Relaxed structures from a DFT study of a neutral Se atom on As's site in clean GaAs(111)A-2×2

They can include metastable forms and reference structures, such as a clean host or a free molecule. Learned potentials proposed many of the starting structures, and made any amorphous part.

A slab (As59Ga57H9Se), relaxed in r2SCAN+rVV10 with the first 33 atoms held:
126
Lattice="13.834 0 0 6.917 11.9806 0 0 0 27.5" pbc="T T F"
H 11.528 0 6
H 1.153 1.997 6
H 8.07 1.997 6
H 4.611 3.994 6
H 8.07 5.99 6
H 14.987 5.99 6
H 11.528 7.987 6
H 8.07 9.984 6
H 14.987 9.984 6
As 4.611 0 7.53
As 11.528 0 7.53
As 1.153 1.997 7.53
As 8.07 1.997 7.53
As 4.611 3.994 7.53
As 11.528 3.994 7.53
As 8.07 5.99 7.53
As 14.987 5.99 7.53
As 4.611 7.987 7.53
As 11.528 7.987 7.53
As 8.07 9.984 7.53
As 14.987 9.984 7.53
Ga 0 0 8.345
Ga 6.917 0 8.345
Ga 3.458 1.997 8.345
Ga 10.375 1.997 8.345
Ga 6.917 3.994 8.345
Ga 13.834 3.994 8.345
Ga 3.459 5.99 8.345
Ga 10.376 5.99 8.345
Ga 6.917 7.987 8.345
Ga 13.834 7.987 8.345
Ga 10.376 9.984 8.345
Ga 17.293 9.984 8.345
As -0.001 0.001 10.775
As 6.967 0 10.791
As 3.432 2.041 10.792
As 10.351 1.953 10.792
As 6.916 3.994 10.775
As 13.884 3.993 10.792
As 3.433 5.947 10.792
As 10.35 6.035 10.792
As 6.967 7.987 10.791
As 13.833 7.988 10.775
As 10.351 9.941 10.792
As 17.267 10.027 10.792
Ga 2.327 0 11.572
Ga 5.753 1.977 11.569
Ga 12.67 2.016 11.575
Ga 9.245 3.993 11.569
Ga 5.753 6.01 11.572
Ga 12.67 5.971 11.571
Ga 16.161 7.987 11.572
Ga 5.753 9.964 11.57
Ga 12.67 10.003 11.574
Ga 9.223 0 11.699
Ga 2.305 3.994 11.7
Ga 9.223 7.988 11.699
As 2.304 0 14.029
As 5.761 1.995 14.025
As 12.679 1.999 14.032
As 9.224 3.994 14.026
As 5.762 5.994 14.031
As 12.679 5.99 14.027
As 16.138 7.987 14.028
As 5.763 9.983 14.026
As 12.68 9.987 14.032
As 16.137 3.994 14.114
As 9.224 7.99 14.113
As 16.141 11.978 14.113
Ga 4.608 0.001 14.867
Ga 1.146 1.985 14.869
Ga 8.063 2.005 14.855
Ga 4.622 3.993 14.857
Ga 11.527 3.996 14.869
Ga 8.066 5.982 14.858
Ga 14.978 6.001 14.867
Ga 11.542 7.987 14.867
Ga 18.442 7.991 14.866
Ga 8.061 9.995 14.867
Ga 14.981 9.973 14.869
Ga 18.459 11.979 14.866
As 4.603 0.001 17.323
As 1.154 1.997 17.312
As 8.079 1.983 17.303
As 4.59 3.991 17.303
As 11.527 3.999 17.324
As 8.087 6.007 17.307
As 14.979 5.992 17.31
As 11.529 7.989 17.306
As 18.436 7.998 17.322
As 8.07 9.988 17.31
As 14.995 9.981 17.311
As 18.447 11.972 17.305
Ga 6.92 3.992 17.986
Ga 13.837 7.985 18.11
Ga 6.92 11.976 18.111
Ga 3.448 1.997 18.18
Ga 10.382 1.983 18.158
Ga 13.841 3.993 18.174
Ga 10.385 6.004 18.185
Ga 17.279 5.992 18.155
Ga 6.918 7.995 18.156
Ga 10.369 9.972 18.173
Ga 17.288 9.997 18.195
Ga 13.836 11.972 18.156
Se 6.903 3.992 20.514
Ga 2.47 0.011 20.64
As 10.217 1.731 20.648
Ga 9.515 4.005 20.563
As 17.121 5.728 20.645
As 13.833 7.985 20.596
Ga 16.305 7.992 20.642
As 6.915 11.976 20.598
As 7.21 0.001 20.65
Ga 5.596 1.745 20.66
Ga 12.578 2.131 20.721
As 3.283 2.276 20.677
As 14.085 3.99 20.662
Ga 12.579 5.852 20.706
Ga 5.599 6.24 20.686
As 10.217 6.278 20.682
As 7.211 7.984 20.65
As 10.236 9.752 20.657
Ga 19.508 9.836 20.697
Ga 12.595 10.128 20.715
As 17.15 10.232 20.687

A slab (As59Ga57H9Se, net moment 1 μB), relaxed in r2SCAN+rVV10 with the first 33 atoms held:
126
Lattice="13.834 0 0 6.917 11.9806 0 0 0 27.5" pbc="T T F"
H 11.528 0 6
H 1.153 1.997 6
H 8.07 1.997 6
H 4.611 3.994 6
H 8.07 5.99 6
H 14.987 5.99 6
H 11.528 7.987 6
H 8.07 9.984 6
H 14.987 9.984 6
As 4.611 0 7.53
As 11.528 0 7.53
As 1.153 1.997 7.53
As 8.07 1.997 7.53
As 4.611 3.994 7.53
As 11.528 3.994 7.53
As 8.07 5.99 7.53
As 14.987 5.99 7.53
As 4.611 7.987 7.53
As 11.528 7.987 7.53
As 8.07 9.984 7.53
As 14.987 9.984 7.53
Ga 0 0 8.345
Ga 6.917 0 8.345
Ga 3.458 1.997 8.345
Ga 10.375 1.997 8.345
Ga 6.917 3.994 8.345
Ga 13.834 3.994 8.345
Ga 3.459 5.99 8.345
Ga 10.376 5.99 8.345
Ga 6.917 7.987 8.345
Ga 13.834 7.987 8.345
Ga 10.376 9.984 8.345
Ga 17.293 9.984 8.345
As 0 0 10.774
As 6.966 0.001 10.793
As 3.433 2.041 10.791
As 10.35 1.955 10.793
As 6.916 3.994 10.774
As 13.885 3.994 10.792
As 3.434 5.947 10.792
As 10.349 6.034 10.791
As 6.967 7.987 10.792
As 13.834 7.987 10.774
As 10.349 9.94 10.792
As 17.268 10.026 10.79
Ga 2.328 0.001 11.569
Ga 5.752 1.979 11.572
Ga 12.671 2.016 11.571
Ga 9.244 3.995 11.572
Ga 5.753 6.01 11.573
Ga 12.669 5.971 11.569
Ga 16.162 7.986 11.572
Ga 5.754 9.964 11.572
Ga 12.669 10.002 11.571
Ga 2.307 3.994 11.703
Ga 9.222 7.986 11.703
Ga 16.141 11.979 11.697
As 2.307 0.001 14.024
As 5.761 1.999 14.029
As 12.683 1.997 14.027
As 9.222 3.997 14.029
As 5.763 5.993 14.031
As 12.68 5.989 14.024
As 16.143 7.984 14.028
As 5.766 9.98 14.028
As 12.68 9.983 14.027
As 2.306 3.996 14.118
As 9.22 7.988 14.118
As 16.143 11.975 14.111
Ga 8.066 2.004 14.849
Ga 4.611 -0.001 14.859
Ga 1.15 1.986 14.864
Ga 4.624 3.998 14.874
Ga 11.529 3.993 14.859
Ga 8.06 5.982 14.874
Ga 14.976 6.002 14.871
Ga 4.611 7.987 14.875
Ga 11.539 7.984 14.864
Ga 8.065 9.999 14.871
Ga 14.981 9.968 14.861
Ga 18.462 11.977 14.861
As 8.078 1.983 17.293
As 14.986 1.997 17.307
As 4.594 4.013 17.323
As 11.533 3.994 17.312
As 8.061 6.015 17.323
As 15.007 5.987 17.308
As 11.528 7.988 17.308
As 18.444 7.99 17.323
As 8.062 9.965 17.308
As 14.991 9.973 17.303
As 11.525 11.976 17.312
As 18.453 11.972 17.303
Ga 6.917 3.993 18.027
Ga 10.382 1.98 18.146
Ga 13.837 7.972 18.106
Ga 6.928 11.971 18.106
Ga 13.845 11.967 18.146
Ga 3.456 2.005 18.156
Ga 13.851 4.002 18.166
Ga 10.369 5.997 18.156
Ga 17.303 6.013 18.237
Ga 6.892 7.989 18.237
Ga 10.36 9.973 18.166
Ga 17.29 9.989 18.176
Se 6.939 3.955 20.54
As 0.003 -0.001 20.603
As 10.24 1.699 20.639
As 13.833 7.984 20.603
As 14.16 11.948 20.639
Ga 2.482 0.003 20.71
Ga 5.663 1.734 20.672
Ga 12.603 2.141 20.7
As 3.336 2.256 20.653
Ga 9.5 3.95 20.672
As 14.116 3.994 20.655
As 3.314 5.737 20.679
Ga 12.59 5.839 20.71
As 10.213 6.226 20.653
As 7.209 7.986 20.678
Ga 16.328 7.96 20.715
As 10.234 9.74 20.655
Ga 5.693 9.808 20.715
Ga 12.596 10.123 20.7
As 17.161 10.212 20.657
Ga 5.63 6.224 21.371

A slab (As59Ga57H9Se, net moment 1 μB), relaxed in r2SCAN+rVV10 with the first 33 atoms held:
126
Lattice="13.834 0 0 6.917 11.9806 0 0 0 27.5" pbc="T T F"
H 11.528 0 6
H 1.153 1.997 6
H 8.07 1.997 6
H 4.611 3.994 6
H 8.07 5.99 6
H 14.987 5.99 6
H 11.528 7.987 6
H 8.07 9.984 6
H 14.987 9.984 6
As 4.611 0 7.53
As 11.528 0 7.53
As 1.153 1.997 7.53
As 8.07 1.997 7.53
As 4.611 3.994 7.53
As 11.528 3.994 7.53
As 8.07 5.99 7.53
As 14.987 5.99 7.53
As 4.611 7.987 7.53
As 11.528 7.987 7.53
As 8.07 9.984 7.53
As 14.987 9.984 7.53
Ga 0 0 8.345
Ga 6.917 0 8.345
Ga 3.458 1.997 8.345
Ga 10.375 1.997 8.345
Ga 6.917 3.994 8.345
Ga 13.834 3.994 8.345
Ga 3.459 5.99 8.345
Ga 10.376 5.99 8.345
Ga 6.917 7.987 8.345
Ga 13.834 7.987 8.345
Ga 10.376 9.984 8.345
Ga 17.293 9.984 8.345
As 0 0 10.773
As 6.967 0.001 10.791
As 3.434 2.04 10.792
As 10.349 1.954 10.792
As 6.916 3.994 10.774
As 13.885 3.994 10.791
As 3.434 5.947 10.793
As 10.35 6.033 10.792
As 6.968 7.985 10.791
As 13.834 7.989 10.773
As 10.349 9.939 10.792
As 17.267 10.028 10.792
Ga 2.328 -0.001 11.572
Ga 5.754 1.978 11.573
Ga 12.67 2.017 11.569
Ga 9.244 3.994 11.574
Ga 5.754 6.009 11.575
Ga 12.671 5.973 11.568
Ga 16.162 7.987 11.572
Ga 5.754 9.962 11.566
Ga 12.669 10.004 11.57
Ga 9.222 0.001 11.701
Ga 2.306 3.993 11.701
Ga 9.223 7.985 11.704
As 2.307 -0.001 14.029
As 5.761 1.998 14.029
As 12.679 1.999 14.025
As 9.222 3.995 14.032
As 5.765 5.99 14.033
As 12.681 5.996 14.022
As 16.14 7.988 14.028
As 5.766 9.977 14.02
As 12.678 9.987 14.025
As 9.221 0.002 14.116
As 2.306 3.994 14.115
As 9.223 7.984 14.119
Ga 18.462 11.973 14.848
Ga 4.612 0.001 14.867
Ga 1.145 1.986 14.86
Ga 8.06 2.01 14.868
Ga 4.624 3.994 14.873
Ga 11.531 4.001 14.855
Ga 8.063 5.978 14.88
Ga 14.979 6.001 14.863
Ga 4.611 7.985 14.866
Ga 11.542 7.99 14.871
Ga 8.064 9.992 14.864
Ga 14.977 9.973 14.863
As 4.611 0.001 17.318
As 1.156 1.996 17.303
As 8.053 2 17.316
As 4.622 3.993 17.314
As 11.544 4.024 17.309
As 8.076 5.987 17.323
As 14.99 5.996 17.305
As 4.611 7.986 17.317
As 11.519 7.972 17.309
As 8.074 9.973 17.307
As 14.979 9.985 17.305
As 18.45 11.963 17.29
Ga 10.383 2.007 18.033
Ga 13.823 7.989 18.108
Ga 6.923 11.972 18.092
Ga 3.456 2.007 18.168
Ga 6.928 4.004 18.155
Ga 13.857 3.996 18.163
Ga 3.455 5.979 18.169
Ga 10.361 5.987 18.225
Ga 6.924 7.979 18.177
Ga 10.378 9.969 18.165
Ga 17.278 9.985 18.165
Ga 13.839 11.977 18.183
Se 10.328 1.875 20.515
As 6.909 3.98 20.629
As 13.827 7.997 20.604
As 17.124 10.243 20.649
As 6.915 11.928 20.597
Ga 2.495 -0.001 20.703
As 7.172 0.025 20.667
Ga 5.639 1.87 20.726
Ga 12.701 2.111 20.666
As 3.279 2.253 20.652
As 14.111 4.027 20.66
As 17.123 5.754 20.653
Ga 12.56 5.864 20.723
Ga 5.658 6.104 20.721
As 10.226 6.256 20.671
As 7.177 7.967 20.666
Ga 16.303 7.997 20.704
As 10.224 9.731 20.652
Ga 19.465 9.785 20.706
Ga 12.585 10.143 20.713
Ga 9.343 4.068 21.376

A slab (As59Ga57H9Se, net moment 1 μB), relaxed in r2SCAN+rVV10 with the first 33 atoms held:
126
Lattice="13.834 0 0 6.917 11.9806 0 0 0 27.5" pbc="T T F"
H 11.528 0 6
H 1.153 1.997 6
H 8.07 1.997 6
H 4.611 3.994 6
H 8.07 5.99 6
H 14.987 5.99 6
H 11.528 7.987 6
H 8.07 9.984 6
H 14.987 9.984 6
As 4.611 0 7.53
As 11.528 0 7.53
As 1.153 1.997 7.53
As 8.07 1.997 7.53
As 4.611 3.994 7.53
As 11.528 3.994 7.53
As 8.07 5.99 7.53
As 14.987 5.99 7.53
As 4.611 7.987 7.53
As 11.528 7.987 7.53
As 8.07 9.984 7.53
As 14.987 9.984 7.53
Ga 0 0 8.345
Ga 6.917 0 8.345
Ga 3.458 1.997 8.345
Ga 10.375 1.997 8.345
Ga 6.917 3.994 8.345
Ga 13.834 3.994 8.345
Ga 3.459 5.99 8.345
Ga 10.376 5.99 8.345
Ga 6.917 7.987 8.345
Ga 13.834 7.987 8.345
Ga 10.376 9.984 8.345
Ga 17.293 9.984 8.345
As 0.001 -0.001 10.774
As 3.432 2.04 10.792
As 10.352 1.952 10.793
As 6.917 3.994 10.775
As 13.885 3.994 10.792
As 17.266 5.947 10.792
As 10.351 6.034 10.792
As 6.968 7.988 10.792
As 13.834 7.986 10.774
As 10.349 9.94 10.792
As 17.267 10.027 10.792
As 13.884 11.979 10.793
Ga 2.328 -0.001 11.574
Ga 5.753 1.976 11.566
Ga 12.673 2.015 11.57
Ga 9.246 3.993 11.566
Ga 5.752 6.012 11.568
Ga 12.671 5.97 11.574
Ga 16.162 7.987 11.573
Ga 5.753 9.965 11.573
Ga 12.669 10 11.57
Ga 9.223 0 11.701
Ga 2.306 3.993 11.703
Ga 9.223 7.986 11.703
As 5.747 1.993 14.029
As 12.689 1.995 14.026
As 9.234 4.006 14.029
As 5.761 5.996 14.024
As 12.683 5.989 14.03
As 16.142 7.984 14.028
As 5.766 9.98 14.028
As 12.679 9.976 14.026
As 9.223 11.978 14.03
As 16.137 3.993 14.117
As 9.225 7.989 14.117
As 16.147 11.968 14.123
Ga 8.063 2.009 14.778
Ga 11.555 0 14.868
Ga 1.152 1.982 14.879
Ga 4.622 4.003 14.863
Ga 11.543 3.988 14.867
Ga 8.057 5.986 14.863
Ga 14.982 6.001 14.876
Ga 11.541 7.981 14.879
Ga 18.444 7.989 14.876
Ga 8.063 9.994 14.876
Ga 14.973 9.961 14.868
Ga 11.526 11.965 14.867
Se 8.069 1.999 17.295
As 14.977 1.994 17.319
As 4.6 3.987 17.301
As 11.539 4.008 17.317
As 8.081 5.997 17.301
As 14.991 5.986 17.312
As 4.614 7.982 17.326
As 11.536 7.994 17.319
As 8.071 9.978 17.312
As 14.994 9.975 17.308
As 11.51 11.978 17.317
As 18.449 11.969 17.308
Ga 6.869 4.076 18.148
Ga 13.837 7.984 18.135
Ga 6.918 11.976 18.135
Ga 3.443 2.003 18.178
Ga 10.481 1.998 18.214
Ga 13.848 3.993 18.196
Ga 3.457 5.985 18.185
Ga 10.377 6.007 18.178
Ga 6.922 7.986 18.185
Ga 10.369 9.971 18.197
Ga 17.292 9.985 18.183
Ga 13.779 11.889 18.216
As 6.928 3.974 20.61
As 13.847 7.97 20.626
As 6.925 11.961 20.626
As 10.234 1.731 20.655
Ga 5.681 1.822 20.694
Ga 12.608 2.123 20.679
As 3.323 2.226 20.657
Ga 9.416 3.978 20.694
As 14.126 3.974 20.673
As 3.325 5.722 20.661
Ga 12.609 5.819 20.713
Ga 5.681 6.134 20.676
As 10.245 6.222 20.657
As 7.216 7.968 20.661
Ga 16.328 7.963 20.713
As 10.246 9.721 20.673
Ga 5.691 9.808 20.713
Ga 12.608 10.11 20.679
As 17.162 10.209 20.661
Ga 9.407 11.957 20.713
As 14.136 11.97 20.656

A slab (As59Ga57H9Se), relaxed in r2SCAN+rVV10 with the first 33 atoms held:
126
Lattice="13.834 0 0 6.917 11.9806 0 0 0 27.5" pbc="T T F"
H 11.528 0 6
H 1.153 1.997 6
H 8.07 1.997 6
H 4.611 3.994 6
H 8.07 5.99 6
H 14.987 5.99 6
H 11.528 7.987 6
H 8.07 9.984 6
H 14.987 9.984 6
As 4.611 0 7.53
As 11.528 0 7.53
As 1.153 1.997 7.53
As 8.07 1.997 7.53
As 4.611 3.994 7.53
As 11.528 3.994 7.53
As 8.07 5.99 7.53
As 14.987 5.99 7.53
As 4.611 7.987 7.53
As 11.528 7.987 7.53
As 8.07 9.984 7.53
As 14.987 9.984 7.53
Ga 0 0 8.345
Ga 6.917 0 8.345
Ga 3.458 1.997 8.345
Ga 10.375 1.997 8.345
Ga 6.917 3.994 8.345
Ga 13.834 3.994 8.345
Ga 3.459 5.99 8.345
Ga 10.376 5.99 8.345
Ga 6.917 7.987 8.345
Ga 13.834 7.987 8.345
Ga 10.376 9.984 8.345
Ga 17.293 9.984 8.345
As 0 0.001 10.776
As 6.966 -0.001 10.791
As 3.433 2.042 10.791
As 10.349 1.951 10.792
As 6.915 3.995 10.776
As 13.886 3.994 10.792
As 3.434 5.947 10.791
As 10.348 6.037 10.793
As 6.966 7.987 10.791
As 13.834 7.99 10.776
As 10.351 9.941 10.79
As 17.266 10.028 10.791
Ga 2.329 0.001 11.572
Ga 5.753 1.976 11.572
Ga 12.669 2.018 11.568
Ga 9.246 3.994 11.565
Ga 5.753 6.011 11.576
Ga 12.669 5.97 11.565
Ga 16.163 7.987 11.572
Ga 5.752 9.964 11.572
Ga 12.669 10.004 11.576
Ga 2.309 3.995 11.7
Ga 9.22 7.991 11.7
Ga 16.137 11.979 11.7
As 2.309 0.001 14.027
As 5.759 1.998 14.027
As 12.689 1.984 14.035
As 9.205 3.996 14.03
As 5.76 5.994 14.032
As 12.688 6.008 14.03
As 16.142 7.992 14.027
As 5.763 9.982 14.027
As 12.68 9.99 14.032
As 2.312 3.997 14.114
As 9.218 7.996 14.113
As 16.134 11.977 14.114
Ga 11.527 3.997 14.771
Ga 4.61 0.004 14.88
Ga 1.161 1.988 14.866
Ga 8.056 1.999 14.866
Ga 4.629 3.994 14.879
Ga 8.059 5.994 14.867
Ga 14.992 6.004 14.866
Ga 11.531 7.998 14.868
Ga 18.443 7.991 14.88
Ga 8.059 10.004 14.875
Ga 14.978 9.969 14.879
Ga 18.449 11.97 14.866
As 4.609 0.007 17.331
As 1.162 1.976 17.302
As 8.049 2.01 17.305
As 4.607 3.988 17.316
Se 11.522 4.005 17.312
As 8.059 5.983 17.305
As 14.985 6.015 17.305
As 11.54 7.992 17.306
As 18.441 7.993 17.331
As 8.069 9.987 17.315
As 14.993 9.986 17.315
As 18.459 11.961 17.303
Ga 6.908 3.991 18.141
Ga 13.84 7.994 18.141
Ga 6.925 11.967 18.136
Ga 10.318 1.896 18.193
Ga 3.463 2.001 18.209
Ga 13.95 3.994 18.193
Ga 3.457 5.983 18.181
Ga 10.319 6.086 18.225
Ga 6.923 7.995 18.181
Ga 10.367 9.982 18.181
Ga 17.286 9.981 18.208
Ga 13.841 11.978 18.183
As 13.832 0.006 20.616
As 6.898 4.01 20.62
Ga 12.594 5.88 20.648
As 13.832 8.014 20.619
Ga 2.482 0.02 20.679
As 7.196 0.019 20.66
As 10.232 1.783 20.651
Ga 5.662 1.856 20.671
Ga 12.599 2.144 20.696
As 3.305 2.264 20.685
Ga 9.365 4.016 20.659
As 14.096 4.014 20.65
As 17.14 5.761 20.66
Ga 5.665 6.166 20.716
As 10.23 6.245 20.684
As 7.196 8.004 20.659
Ga 16.315 8.007 20.681
As 10.225 9.753 20.659
Ga 19.496 9.842 20.671
Ga 12.582 10.162 20.714
As 17.14 10.251 20.685

A slab (As59Ga57H9Se), relaxed in r2SCAN+rVV10 with the first 33 atoms held:
126
Lattice="13.834 0 0 6.917 11.9806 0 0 0 27.5" pbc="T T F"
H 11.528 0 6
H 1.153 1.997 6
H 8.07 1.997 6
H 4.611 3.994 6
H 8.07 5.99 6
H 14.987 5.99 6
H 11.528 7.987 6
H 8.07 9.984 6
H 14.987 9.984 6
As 4.611 0 7.53
As 11.528 0 7.53
As 1.153 1.997 7.53
As 8.07 1.997 7.53
As 4.611 3.994 7.53
As 11.528 3.994 7.53
As 8.07 5.99 7.53
As 14.987 5.99 7.53
As 4.611 7.987 7.53
As 11.528 7.987 7.53
As 8.07 9.984 7.53
As 14.987 9.984 7.53
Ga 0 0 8.345
Ga 6.917 0 8.345
Ga 3.458 1.997 8.345
Ga 10.375 1.997 8.345
Ga 6.917 3.994 8.345
Ga 13.834 3.994 8.345
Ga 3.459 5.99 8.345
Ga 10.376 5.99 8.345
Ga 6.917 7.987 8.345
Ga 13.834 7.987 8.345
Ga 10.376 9.984 8.345
Ga 17.293 9.984 8.345
As 0.001 0.001 10.775
As 10.36 1.937 10.799
As 3.43 2.043 10.792
As 6.899 3.996 10.781
As 13.892 3.993 10.79
As 3.432 5.947 10.791
As 10.357 6.053 10.8
As 6.963 7.994 10.79
As 13.835 7.99 10.775
As 10.351 9.941 10.79
As 17.266 10.029 10.791
As 13.88 11.974 10.79
Ga 9.248 3.993 11.476
Ga 2.329 0 11.58
Ga 5.748 1.964 11.572
Ga 12.684 2.019 11.576
Ga 5.748 6.024 11.575
Ga 12.683 5.969 11.572
Ga 16.163 7.987 11.58
Ga 12.667 9.997 11.584
Ga 19.583 9.971 11.581
Ga 2.312 3.996 11.711
Ga 9.211 8 11.704
Ga 16.128 11.971 11.704
As 2.305 0.004 14.032
As 5.747 2.008 14.025
As 12.68 1.987 14.03
Se 9.221 3.997 14.029
As 5.749 5.988 14.029
As 12.679 6.01 14.025
As 16.14 7.992 14.032
As 12.68 9.991 14.037
As 19.596 9.986 14.033
As 16.134 3.999 14.121
As 9.233 8 14.114
As 16.15 11.978 14.115
Ga 4.606 0 14.893
Ga 8.008 1.929 14.923
Ga 1.153 1.988 14.893
Ga 4.612 3.997 14.9
Ga 11.628 4 14.923
Ga 14.984 6.008 14.892
Ga 8.012 6.066 14.926
Ga 11.545 7.999 14.9
Ga 18.44 7.998 14.894
Ga 8.057 10.006 14.892
Ga 14.977 9.97 14.893
Ga 18.463 11.975 14.901
As 4.609 0.006 17.336
As 1.159 1.996 17.324
As 8.07 2.015 17.34
As 4.6 3.989 17.327
As 11.517 3.997 17.349
As 8.081 5.984 17.34
As 14.98 6.002 17.325
As 11.53 7.99 17.328
As 18.443 7.988 17.337
As 8.067 9.992 17.326
As 14.996 9.986 17.323
As 18.448 11.967 17.328
Ga 0.005 0 18.139
Ga 6.901 3.996 18.14
Ga 13.838 7.992 18.138
Ga 3.456 1.996 18.21
Ga 10.376 1.975 18.186
Ga 13.851 3.997 18.181
Ga 10.385 6.005 18.212
Ga 17.281 5.986 18.186
Ga 6.922 7.998 18.185
Ga 10.368 9.982 18.188
Ga 17.292 9.98 18.211
Ga 13.84 11.979 18.182
As 13.826 0.019 20.62
As 6.906 4.014 20.618
As 13.826 8.01 20.62
Ga 2.472 0.021 20.687
As 7.195 0.024 20.657
As 10.222 1.77 20.659
Ga 5.664 1.865 20.686
Ga 12.585 2.168 20.718
As 3.306 2.263 20.684
Ga 9.387 4.015 20.678
As 14.107 4.016 20.657
As 17.137 5.763 20.663
Ga 12.585 5.864 20.687
Ga 5.663 6.166 20.718
As 10.224 6.257 20.682
As 7.195 8.007 20.66
Ga 16.306 8.009 20.688
As 10.223 9.757 20.663
Ga 19.501 9.852 20.686
Ga 12.584 10.159 20.719
As 17.142 10.249 20.684

A slab (As59Ga57H9Se), relaxed in r2SCAN+rVV10 with the first 33 atoms held:
126
Lattice="13.834 0 0 6.917 11.9806 0 0 0 27.5" pbc="T T F"
H 11.528 0 6
H 1.153 1.997 6
H 8.07 1.997 6
H 4.611 3.994 6
H 8.07 5.99 6
H 14.987 5.99 6
H 11.528 7.987 6
H 8.07 9.984 6
H 14.987 9.984 6
As 4.611 0 7.53
As 11.528 0 7.53
As 1.153 1.997 7.53
As 8.07 1.997 7.53
As 4.611 3.994 7.53
As 11.528 3.994 7.53
As 8.07 5.99 7.53
As 14.987 5.99 7.53
As 4.611 7.987 7.53
As 11.528 7.987 7.53
As 8.07 9.984 7.53
As 14.987 9.984 7.53
Ga 0 0 8.345
Ga 6.917 0 8.345
Ga 3.458 1.997 8.345
Ga 10.375 1.997 8.345
Ga 6.917 3.994 8.345
Ga 13.834 3.994 8.345
Ga 3.459 5.99 8.345
Ga 10.376 5.99 8.345
Ga 6.917 7.987 8.345
Ga 13.834 7.987 8.345
Ga 10.376 9.984 8.345
Ga 17.293 9.984 8.345
As 0.006 0.002 10.773
As 6.947 0 10.798
As 3.429 2.043 10.791
As 10.361 1.971 10.798
As 6.913 4.001 10.773
As 13.886 3.995 10.79
As 3.434 5.944 10.79
As 10.35 6.039 10.791
As 6.969 7.985 10.79
As 13.83 7.983 10.773
As 10.348 9.94 10.79
As 17.276 10.012 10.799
Ga 2.334 0 11.58
Ga 9.222 0.002 11.621
Ga 5.747 1.991 11.572
Ga 12.685 2.014 11.575
Ga 9.236 4.006 11.572
Ga 5.75 6.015 11.583
Ga 12.667 5.966 11.58
Ga 16.153 7.975 11.572
Ga 5.768 9.966 11.572
Ga 12.664 9.989 11.575
Ga 16.139 3.995 11.707
Ga 9.222 7.989 11.707
As 2.303 0.004 14.031
As 5.746 1.993 14.024
As 12.681 2.018 14.027
As 9.236 4.007 14.024
As 5.763 5.993 14.035
As 12.679 5.995 14.031
As 16.152 7.982 14.023
As 5.763 9.971 14.023
As 12.663 9.995 14.027
Se 9.22 0.004 14.117
As 16.137 3.998 14.117
As 9.22 7.991 14.117
Ga 4.598 0.005 14.899
Ga 11.643 0.003 14.918
Ga 1.153 1.988 14.891
Ga 8.01 2.101 14.915
Ga 4.619 4.001 14.892
Ga 11.532 4.008 14.899
Ga 8.06 5.987 14.891
Ga 14.974 6.001 14.89
Ga 4.614 7.983 14.899
Ga 11.536 7.983 14.891
Ga 14.927 9.886 14.918
Ga 8.067 10 14.89
As 4.6 0.004 17.338
As 1.158 1.999 17.321
As 8.071 1.995 17.331
As 4.607 3.985 17.321
As 11.531 4.005 17.338
As 8.079 5.99 17.321
As 14.985 5.998 17.322
As 4.614 7.983 17.338
As 11.524 7.984 17.321
As 8.064 9.989 17.323
As 14.999 9.993 17.331
As 18.431 11.974 17.332
Ga 0.005 0 18.128
Ga 6.915 3.997 18.126
Ga 13.832 7.982 18.127
Ga 6.91 0.003 18.183
Ga 3.455 1.999 18.21
Ga 10.376 2.004 18.183
Ga 13.847 3.998 18.185
Ga 3.451 5.979 18.184
Ga 10.375 5.995 18.21
Ga 6.93 7.988 18.185
Ga 10.365 9.975 18.185
Ga 17.301 9.968 18.211
As 13.822 0.019 20.607
As 6.908 4.01 20.607
As 13.825 8.008 20.607
Ga 2.47 0.021 20.681
As 7.193 0.021 20.654
As 10.222 1.77 20.654
Ga 5.664 1.866 20.677
Ga 12.585 2.171 20.713
As 3.305 2.262 20.683
Ga 9.388 4.016 20.681
As 14.111 4.016 20.661
As 17.139 5.762 20.66
Ga 12.583 5.86 20.678
Ga 5.666 6.163 20.712
As 10.224 6.257 20.683
As 7.194 8.007 20.661
Ga 16.305 8.007 20.681
As 10.22 9.756 20.661
Ga 19.5 9.852 20.677
Ga 12.581 10.156 20.713
As 17.14 10.249 20.677
